Calculated properties

According to r2SCAN+rVV10, Ge2H6 adsorbed on a-Si3N4 slab terminated by NH2 (4.3 nm⁻²) and NH (4.3 nm⁻²) (1.16 nm² cell) (remark: one patch of a glass that a learned potential made; the slab has a lower form) has a Δμz of the cell on adsorption, with z along the outward normal and positive meaning positive end outward of -0.24 e Å, a zero-point energy correction to the adsorption energy of 0.03 eV and a ΔS_ads^harm at 250 °C, 1 bar of -152 J/(mol K).

According to binary-encounter-Bethe (BEB) theory on Hartree-Fock orbitals with an ωB97M-V threshold, gaseous Mg(O2CH) (name: (formato)magnesium) (remark: not checked against measurements) has an electron-impact ionisation rate coefficient for Maxwellian electrons at kT = 2 eV of 9.1e-16 m³/s, an electron-impact ionisation rate coefficient for Maxwellian electrons at kT = 3 eV of 4e-15 m³/s, an electron-impact ionisation rate coefficient for Maxwellian electrons at kT = 5 eV of 1.6e-14 m³/s and an electron-impact ionisation rate coefficient for Maxwellian electrons at kT = 10 eV of 6e-14 m³/s.

At the HSE level, As on Zr's site in HfZrO4 (space group P21) (an ordered alloy, with the pure elements as reservoirs) (remark: a hybrid suits this metal reservoir poorly; not checked against measurements) shows a formation energy (EF = Eg/2) of 8.16 eV, a stable charge state q at midgap EF of -1 e, an E_form at the VBM (q = +1) of 5.95 eV and an E_form at the VBM (q = -1) of 11.03 eV.

At the TASK on r2SCAN geometries level, the (0001) ESF in zinc(II) oxide (space group #186) (repeated every 50 Å) (remark: not checked against measurements) shows a calculated BGN of 0.129 eV, a valence band maximum relative to that of the perfect crystal of 0.069 eV and a conduction band offset relative to the perfect crystal (positive upward) of -0.060 eV.

According to PBEsol (partly with r2SCAN force constants) + T-matrix and Boltzmann transport, a Mo dopant on a Hf site (Mo_Hf) in monoclinic hafnium dioxide (charge +2, no free-carrier scattering, 1e20 defects/cm³, 300 K, relaxation-time approximation) (remark: the same calculation in r2SCAN missed its lab check on dopants that give free carriers; the defect's scattering is probably a little low; the host's anharmonic force constants fit less well than usual) has a phonon frequency at 50% cumulative lattice thermal conductivity of 2.1 THz and a phonon MFP at 50% thermal conductivity accumulation of 43 nm.

According to r²SCAN, the Li self-interstitial (Li_i) in LiAl3 (space group #221) (remark: not checked against measurements) has an effective E_f of the defect in stoichiometric material at 300 °C of 2.11 eV.

According to RPBE ΔSCF on r2SCAN+rVV10 geometries, a C atom (bonded to O and 2 C; one of 2 alike) of intact adsorbed acetylacetone (enol) on Mo(110) with half a monolayer of O adsorbed at three-fold hollows in a (2×1) pattern (coverage 0.89 per nm²) (remark: not checked against measurements; at best metastable, as a reacted form is lower) has a core-level C 1s binding-energy shift (relative to C bonded to O and 2 C in gaseous Hacac, 1.31, 1.38 and 1.49 Å from its heavy neighbours, after adding the adsorbate-free surface's work function) of -1.94 eV.

At the HISS level, a vacancy–H defect pair (V_Ge–H_i) in germanium (net spin 0 μB at charge -1 and 1 μB at charge -2) (remark: the spin is unsure; such values missed their lab check) shows an emission bandwidth at 0 K for electron capture by a center of charge -1 of 0.09 eV and a photoluminescence linewidth at 0 K for recombination of a valence-band hole with the defect in charge state -2 of 0.05 eV.

According to transition-state theory on r2SCAN+rVV10, the reaction O-H* + CoCp2 → O-Co(C5H5)* + CpH (CoCp2 = bis(cyclopentadienyl)cobalt) at a full inhibitor layer of (dimethylamino)trimethylsilane (bound by SiMe3(NMe2) + H* → SiC3H9* + C2H7N; 2.8 per nm²) on OH-terminated amorphous SiO2 (4.1 OH nm⁻²) (1.45 nm² cell, gas at 10 Pa) (remark: not checked against measurements; a higher saddle may lie on the way; from a constrained structure, not a true saddle; one patch of a glass that a learned potential made; the slab has a lower form; with estimated vibrations) has an Arrhenius Ea of the reaction from the adsorbed state at 250 °C of 2.84 eV, a lg(A/s⁻¹) for the forward reaction of the adsorbed reactant, T = 250 °C of 11.2, a log k (base 10, k in s⁻¹) for the surface reaction from the adsorbed state at 250 °C of -16.1 and a log10 γ (γ = reaction probability per collision) at 250 °C of -28.4.

According to ωB97M-V/SMD//B3LYP-D4 with 12 explicit outer waters, aqueous [Al(C6H8N3O2)(H2O)3]²⁺ (octahedral, singlet, ligand bound by 1 amine N, 1 carboxyl O and 1 ring N, protonated at ring N; ligand, in any protonation state: L-histidinate) has a total IAO charge on the outer water molecules of 0.57 e.

According to HSE06-D3//r2SCAN+rVV10, SiH2Cl2 on amorphous Al2O3 bearing 7.2 nm⁻² F (coverage 0.90 per nm², intact) (remark: not checked against measurements; one small patch, and a learned potential made the glass; the surface is metastable, as it has a lower form) has an energy of adsorption, negative when adsorption is favorable of -0.80 eV.

According to r2SCAN+rVV10, Al(OMe)3 adsorbed on bare Cu(111) (coverage 1.14 per nm², intact) has a Q_Bader(adsorbate), net of 0.02 e and a ΔΦ of -0.49 eV.

At the transition-state theory on rev-vdW-DF2//r2SCAN+rVV10 level, the reaction C5H7O2* + H2O → Hacac + OH* at a full inhibitor layer of acetylacetone (enol) (bound by Hacac → C5H7O2* + ½ H2; 2.5 per nm²) on Ru (0001), bare (1.57 nm² cell, gas at 10 Pa) (remark: r2SCAN+rVV10 missed its lab check on layers' densities and losses; a higher saddle may lie on the way; the loss may only thin the layer) shows a log10 of the net rate per site in s⁻¹ at 150 °C, for this reaction in the absence of competing ones of -2.6, a log10 of the net rate per site in s⁻¹ at 250 °C, for this reaction in the absence of competing ones of -1.6, a log10 of the net rate per site in s⁻¹ at 350 °C, for this reaction in the absence of competing ones of -1.2 and a log10 of the net rate per site in s⁻¹ at 450 °C, for this reaction in the absence of competing ones of -1.0.

According to ωB97M-V//PBE0-D3(BJ), the gas-phase reaction Y(iPrCp)3 → Y(iPrCp)2 + iPrCp (remark: not checked against measurements) has a ΔH_diss(298 K) of the bond of 410.4 kJ mol⁻¹, a Gibbs free energy of reaction at 298 K and 1 bar of 344 kJ mol⁻¹, a Gibbs free energy of reaction at 500 K and 1 bar of 297 kJ mol⁻¹ and a Gibbs free energy of reaction at 700 K and 1 bar of 250 kJ mol⁻¹.

According to r2SCAN+rVV10, adsorbed pyridine on the bare Ti(0001) surface (coverage 0.84 per nm², intact) (remark: this method missed its lab check; the slab's magnetism is unchecked; the slab's magnetism is probably much exaggerated) has an energy of adsorption, negative when adsorption is favorable of -5.21 eV.

According to PBEsol ΔSCF on r2SCAN+rVV10 geometries, a P atom (bonded to 3 H, and to Rh of the surface) of intact adsorbed PH3 on bare Rh(111) (coverage 1.01 per nm²) (remark: its lab check passed, but had no case like this; at best metastable, as a reacted form is lower) has a P 2p3/2 binding energy (referenced to the Fermi level, calibrated to one measured line) of 130.59 eV.

According to optB88-vdW//rev-vdW-DF2, CpH adsorbed on Al/Ni-terminated NiAl(110) precovered with 6.4 Al(CH3) per nm² (0.94 nm² cell) (remark: the same calculation in rev-vdW-DF2 missed its lab check on clean surfaces) has an Ead (negative = bound) of -0.37 eV.

At the B3LYP-D4/C-PCM level, the first transition state in the aqueous cleavage of the Si-O bond of Si(CH2Cl)(OH)2-OSiH3 (a cluster model of a low-k film or a silane's monolayer) by acid hydrolysis with H3O⁺ (3 further explicit waters, etchant at 1 mol/L, associative path; at this point: Si-O forms and H transfer) shows a distance between the central Si and the leaving O of 1.813 Å, a modulus of the imaginary frequency ωi of 509 cm^-1, a silicon–oxygen separation along the forming bond of 1.985 Å and a forming bond–leaving group bond angle of 178 degrees.

According to r2SCAN+rVV10, RuCp2 adsorbed on hydroxylated bixbyite In2O3(111), with 3.4 bridging OH per nm² (coverage 0.56 per nm², intact) has a Q_Bader(adsorbate), net of 0.03 e and an adsorbate-induced shift of the vacuum level of -0.12 eV.

At the PBE0-D3(BJ)/SMD//B3LYP-D4 with no outer waters level, the aqueous conversion of [Zr(H3SiO4)(OH)(H2O)6]²⁺ (dodecahedral, singlet, ligand bound by 1 O, protonated at O ×3) to [Zr(H3SiO4)(OH)(H2O)4]²⁺ (octahedral, singlet, ligand bound by 1 O, protonated at O ×3) (balanced by liquid water; ligand, in any protonation state: silicate) (remark: not checked against measurements) shows a ΔG°(25 °C) of -17.6 kJ mol⁻¹.

At the harmonic transition-state theory on RPBE//rev-vdW-DF2 level, the reaction Ta(NH)F4* → TaNF4* + H* on N-terminated ε-TaN(10-11) shows a log10(kf/s⁻¹) at 200 °C of 2.6, a log10(kf/s⁻¹) at 300 °C of 4.5, a log10(kf/s⁻¹) at 400 °C of 5.9 and a log10 of the backward rate constant in site⁻¹ s⁻¹ at 300 °C and unit coverages of -4.7.

At the PBEsol ΔSCF on r2SCAN+rVV10 geometries level, a surface O atom (bonded to H and 2 Zn; accepting an H bond from O, donating an H bond to S; 0.7 Å below the adsorbate-free surface's top heavy atom) beside reacted H2S (split into SH (on Zn) and H (on O)) on amorphous InGaZnO4 with a surface OH density of 6.9 nm⁻² (coverage 0.86 per nm²) (remark: its lab check passed, but had no case like this; one small patch, and a learned potential made the glass; the surface is metastable, as it has a lower form; other products may be lower) shows an EB(O 1s) (adsorbate-free surface E_vac = 0, calibrated to one experimental line) of 536.30 eV and an oxygen 1s core-electron binding energy shift (ΔCEBE) from the same level in the substrate of 1.66 eV.

At the r2SCAN ΔSCF on HSE06 geometries level, the mean line of the regular O atoms inside the amorphous SiO2 in a stack of amorphous Hf0.5Zr0.5O2 on amorphous SiO2 (remark: one small model of the interface; includes this model's interface dipole) shows an O 1s core level to amorphous Hf0.5Zr0.5O2 VBM energy separation (calibrated to one measured peak) of 530.05 eV.

According to r2SCAN + a Boltzmann size-effect model, TiNi2Cu (space group Pmmn) ((111) top surface, current in that plane and perpendicular to [10-1], single crystal with fully diffuse surfaces, with the a axis shorter than b) (remark: not checked against measurements; its bulk resistivity comes from a calculation that missed its lab check) has an electrical resistivity at T = 295 K for a square cross-section interconnect line with 5 nm width of 36.9 μΩ·cm, an electrical resistivity at T = 295 K for a square cross-section interconnect line with 10 nm width of 25.4 μΩ·cm and an electrical resistivity at T = 295 K for a square cross-section interconnect line with 20 nm width of 19.6 μΩ·cm.